[HSE06 on r²SCAN geometries] amorphous ternary oxide containing indium and gallium in a mole ratio of 1 to 2, O atom (bonded to 1 In and 2 Ga; 2.41 Å from the defect) at interstitial H (charge +1; as a hydroxyl; nearest metals Ga at 2.4 Å, Ga at 2.4 Å, Ga at 2.7 Å, Ga at 2.8 Å and Ga at 3.0 Å) (remark: such values missed their lab check; a learned potential made the glass; includes a lasting rearrangement of the glass): nuclear quadrupole coupling constant C_Q of ¹⁷O = 5.86 MHz
[r²SCAN+rVV10] surface of dried amorphous SiO2, with exposed Si atoms under strain and 1.4 free OH per square nanometre, Hf atom (in Cl3Hf; bonded to 3 Cl, and to O of the surface) of the adsorbed product of the step O-H* + HfCl4 → O-HfCl3* + HCl, surface coverage 0.69 nm⁻² (remark: one small patch, and a learned potential made the glass; the surface is metastable, as it has a lower form; the product may have lower forms): shortest Hf-Cl bond distance = 2.31 Å, length of the longest hafnium–chlorine bond = 2.32 Å, Hf–O(surf) bond length = 1.90 Å, z coordinate relative to the highest non-hydrogen atom of the slab without adsorbate = 0.4 Å
[transition-state theory on rev-vdW-DF2//r²SCAN+rVV10] pristine TiN(100), Mo(C6H6)2 adsorbed on a full inhibitor layer of acetic acid (bound by AcOH → C2H3O2* + ½ H2; 5.6 per nm²), less one molecule per cell,, supercell area of 1.78 nm² (remark: not checked against measurements; a structure isn't fully relaxed; with estimated vibrations): Ea(molecular desorption, 250 °C) in the Arrhenius rate law = 0.74 eV, common logarithm of k_des in s⁻¹ for the molecularly adsorbed species leaving intact at 150 °C = 7.6, common logarithm of k_des in s⁻¹ for the molecularly adsorbed species leaving intact at 250 °C = 9.3, common logarithm of k_des in s⁻¹ for the molecularly adsorbed species leaving intact at 350 °C = 10.4
[PBEsol on rescaled r²SCAN geometries] Nb [No. 229], freestanding 1.83-nm-thick (100)-oriented thin film, 11 ML thick (remark: this method missed its lab check on elements' work functions): workfunction ϕ = 3.64 eV
[r²SCAN on HSE06 geometries] Si, Cu_{i}–Zn_{Si} pair, charge 0, spin 1/2, about Cs symmetry, nucleus: Si with 4 Si at 2.35 to 2.36 Å, 3.86 Å from the atom with the most spin, mean of 2 alike (remark: the isotropic part lacks core polarization): ²⁹Si a_iso = -12.0 MHz, anisotropic part b of the silicon-29 hyperfine interaction (where A∥ = a + 2b) = -3.62 MHz
[harmonic transition-state theory on optB88-vdW//rev-vdW-DF2] *Mo(C6H6)2 → *Mo(C6H6) + *C6H6 on Mo(110) (C6H6 precoverage 1.1 nm⁻²), A = 1.75 nm² (remark: the same calculation in rev-vdW-DF2 missed its lab check on clean surfaces' barriers; the barrier may be too high, as the path starts above the reactants' lowest state; a lower path, on which other bonds change too, may exist; the path may rise further; any barrier to entering the layer is left out; only an estimate, as no saddle converged; may be too fast, as any rise to the separated fragments isn't counted): log10 of the probability of reaction per impinging gas molecule at 300 °C, provided the layer does not block it = -2.6
[r²SCAN molecular dynamics] clean Cu(111), one impact of a neutral 25 eV H atom, incident along the normal, on a line that passes 0.71 Å from Cu at the top and 1.90 Å from Cu at the top, slab at 0 K, at the moment of the greatest force on the projectile (remark: the total energy wasn't well conserved; one trajectory, not a mean; leaves out the loss to the electrons, which may be larger): kinetic energy of the projectile = 13.45 eV
[HSEsol] InGaZnO4 [No. 10], O_{i}–Si_{Ga} pair, cation-ordered phase, lowest-total-energy configuration at each defect charge (remark: the pair may not be bound; not checked against measurements): relaxation volume in charge state +2 with the Fermi level at the valence band maximum = 10.0 Å3, defect relaxation volume in charge state +2 at EF = E_CBM = 17.3 Å3